{"compound": "Ba2SnPbO6", "space_group": "P4/mmm", "method": "PW91", "remark": "doubtful", "N(E) within ~0.2 eV of EF [states/eV per atom]": 0.058}